Calculated properties

RhLiNa₂H₆ in P3̄m1, #164, +1.6% biaxial strain in the (0001) plane, other dimensions held by AM05 (remark: without LO-TO splitting) => highest phonon wavenumber at q = 0 (without LO–TO splitting) 1895 cm⁻¹
Mg2Zn2S3Se in P3m1, +2% uniaxial strain along [11-20] by r²SCAN => static dielectric constant ε_0 7.8